Calculated properties

With r2SCAN, we obtain for the (110) surface of LiGaSe2 (space group I-42d) (6.2 Å film) an ionization energy of 6.14 eV.

Calculations on the (112̄0) face of WZ AlAs (12.1 Å film) with PBE0@PBE yield an ionization energy of 6.15 eV. In the lab, AlAs (F-43m) shows an ionisation energy of 6 eV.

With LDA, we obtain for a sheet of Ga₄SSeTe₂ (space group Cm) (1 layer) an ionization energy of 5.73 eV.

Calculations on the (001) face of HfO₄Sn (space group P2/c) (7.9 Å film) with HSE06@PBE yield an ionization energy of 7.28 eV.

With LDA, we obtain for the (10-10) surface of Mg3SSe2 (space group P-3m1) (13.1 Å film) an ionization energy of 4.59 eV.

With PBEsol, we obtain for a (10-10) film of AlN₃Sc₂ (about 8 Å thick ({211} on the underlying cubic axes), with Ga for the outermost Sc) an ionization energy of 5.23 eV.

Calculations on a sheet of GaIn₃SSe₃ (space group Pm) (2 layers) with HSE06@PBE yield an ionization energy of 6.08 eV.

With LAK, we obtain for the (0001) face of beta-N₄Si₃ (7.2 Å film) an ionization energy of 5.94 eV.

With LDA, we obtain for a sheet of CdI2-type I₂Mn (3 layers) (remark: not the ground state) an ionization energy of 5.47 eV.

Calculations on the (110) face of beta-Ga₂O₃ (space group C2/m) (9.0 Å film) with PBE+D3(BJ) yield an ionization energy of 6.77 eV.

Calculations on a sheet of Cl₃Cr with PBEsol yield an ionization energy of 6.47 eV.

With LDA, we obtain for a sheet of Bi₂Te₃ (space group R3̄m) (2 layers) an ionization energy of 5.19 eV. Measurements on Bi2Te3 (R-3m) find an ionisation energy of 5.3 eV (photoemission threshold).

Calculations on a sheet of BiGeSbTe₄ with SCAN (remark: doubtful) yield an ionization energy of 4.73 eV.

With LDA, we obtain for a sheet of Ge₃O₉Sb₂ (space group P6₃/m) (2 layers) an ionization energy of 5.72 eV.

Calculations on the (112̄0) face of BInP₂ (space group R3m) (7.4 Å film) with PBEsol yield an ionization energy of 5.02 eV.

With LAK, we obtain for the (112̄0) face of LaLuO₃ (space group P3m1) (3.8 Å film) an ionization energy of 4.86 eV.